{"compound": "Pt₆CuAgZn", "space_group": "Fmm2", "method": "r2SCAN+SOC", "remark": "doubtful: it includes the strain energy of another functional's geometry", "energy of mixing from Pt6Cu2Zn and Pt6Ag2Zn in the Fmmm structure [meV/atom]": 16.34}